HSE predicts that vanadium incorporated on the Mo sublattice (next to 6 Ge and 4 Si) in WMo2Ge3Si3 (Cm, #8) (1 out of 6) has a substitution energy E_sub of 0.16 eV. r²SCAN predicts that the Ag_Rh defect (next to 8 Ti) in Ti3MoRh2 (P-3m1, #164) (1 out of 12) has a substitution energy E_sub of 2.67 eV. PET-OMAD-S (machine-learned potential) predicts that the Mo_Ta defect in TaFeSi (Pnma, #62) (1 out of 8) has a substitution energy E_sub of 0.58 eV. GGA-PBEsol predicts that the Fe_Ni defect in tetragonal Sr2NiWO6 (1 out of 4) has a substitution energy E_sub of -0.38 eV. DFT-LDA gives Au substituting for Si in beta-ZrSi (Cmcm) (1 in 12) (remark: doubtful: it includes the strain energy of another functional's geometry) a substitution energy E_sub of 1.03 eV. vdW-DF3-opt2 gives the Zn_Al defect (site 1 of 2) in Sc9Al3O2 (P-3m1, #164) (1 out of 6) (remark: doubtful: it includes the strain energy of another functional's geometry) a substitution energy E_sub of 0.37 eV. r²SCAN gives the In_Zn defect in Zn2MnPN4 (Fmm2, #42) (1 out of 8) a substitution energy E_sub of 0.50 eV. r²SCAN predicts that the In_Ga defect (next to 2 N) in Ga3NAs2 (C2221, #20) (1 out of 12) has a substitution energy E_sub of 0.39 eV.